First-principles data

When tetragonal BaY₂PdO₅ (P4/mbm) is calculated with Slack's formula on r2SCAN's elastic constants, the lattice thermal conductivity at 300 K from the Slack model is 5.79 W m⁻¹ K⁻¹.
When orthorhombic perovskite samarium scandate is calculated with Slack's formula on r2SCAN's elastic constants, the lattice thermal conductivity at 300 K from the Slack model is 8.62 W m⁻¹ K⁻¹.
We ran Slack's formula on r2SCAN's elastic constants on monoclinic ZnSb₄O₉ (P2/c) and found that its lattice thermal conductivity at 300 K from the Slack model is 1.9 W m⁻¹ K⁻¹.
When Lu2O2(O2) (C2/m) is calculated with Slack's formula on r2SCAN's elastic constants, the lattice thermal conductivity at 300 K from the Slack model is 10.6 W m⁻¹ K⁻¹.